DFT results

(110) tetragonal ordered InP0.5As0.5 surface (No. 123), 5.6 Å thick film; DFT-HSE06 (remark: doubtful); electronic DOS in a window of about ±0.2 eV centered on the Fermi energy: 0.424 states/eV per atom
ZrOTe (P4/nmm), I substituting for Te, 1 in 8; DFT (LDA) (remark: doubtful); net spin magnetic moment per cell: 0.000 Bohr magnetons; highest spin moment of any atom: 0.000 Bohr magnetons
tetragonal NbMo8 (No. 139); SevenNet-l3i5 (machine-learned potential); volume per atom: 16.1 Å3/atom
Au3Al3Se5S (Cm); DFT-r2SCAN; Hill shear modulus: 24.08 GPa; polycrystalline Young's modulus (Hill): 64.96 GPa; mixing energy relative to AuAlS2 and AuAlSe2 in the R-3m structure: 7.079 meV atom⁻¹; Hill-averaged Poisson ratio: 0.349; longitudinal sound velocity vl (polycrystalline): 3.902 km s⁻¹; isotropic aggregate VS: 1.879 km s⁻¹
YHfZn2 (P4/mmm), Hg substituting for Zn, 1 in 16; DFT-r2SCAN; substitution energy: 0.13 eV
hexagonal PdAuO2 (No. 194), Cu_Au defect, 1/8 substitution; BLYP; electronic DOS in a window of about ±0.4 eV centered on the Fermi energy: 0.573 states/eV per atom
(110) cubic LaNiBi surface (No. 216), 4.7 Å thick film; DFT-r2SCAN; average nearest-neighbor distance ⟨dNN⟩: 2.495 Å; slab thickness d between the centres of the outermost atoms: 2.499 Å
rhombohedral ordered Sc0.875Al0.125N (No. 166), O_N defect (site 2 of 4), with 12.5% oxygen; DFT-r2SCAN; length of lattice vector a: 3.142 Å; cell length c: 61.78 Å; ⟨dNN⟩ (dopant site, 6-fold coordination): 2.267 Å; ΔV_atom/V_atom: 0.158 %
(11-20) hexagonal gadolinium(III) oxide surface (No. 164), 7.4 Å thick film; PET-OMat-S+D3(BJ) (machine-learned potential); γ_surf: 1.57 J/m2
(110) cubic ScZrZn2 surface (No. 225), 7.0 Å thick film; HSE12s+SOC (remark: doubtful: it includes the strain energy of another functional's geometry); γ_surf: 1.58 J/m2
(001) face-centered cubic thulium surface, 7.5 Å thick film; DFT-PBEsol; average nearest-neighbor distance ⟨dNN⟩: 3.545 Å; slab thickness d between the centres of the outermost atoms: 5.025 Å; shortest interatomic distance: 3.545 Å
monoclinic Sc2Zr2Fe2Si3Ge (No. 8); r2SCAN+rVV10; theoretical bandgap: 0.00 eV
(010) MnP-type nickel monogermanide surface, 3.4 Å thick film; r2SCAN+rVV10; vacuum work function: 4.99 eV
orthorhombic Y2Pt3NiGe4 (No. 21), La_Y defect, 1/6 substitution; PET-OMat-S (machine-learned potential); substitution energy: -0.24 eV
SrAg3Ga2 (C2/m); DFT-PBEsol; Debye temperature (elastic): 196.7 K
La3AgAu (Cmcm); BEEF-vdW; volume per atom: 30.1 Å3/atom